Calculations on HfCaSi2O7 in C2 with DFT (r2SCAN) yield a mean atomic volume of 12.3 Å3/atom.

Calculations on pyrochlore Nd2Ce2O7 with r²SCAN+rVV10 yield a mean atomic volume of 15.3 Å3/atom.

Calculations on Ir7YSr24O48 in P-1 with DFT (r2SCAN) yield a mean atomic volume of 14.3 Å3/atom.

With r²SCAN+rVV10, we obtain for GaZn2PN4 in Pmn2_1 a mean atomic volume of 10.6 Å3/atom.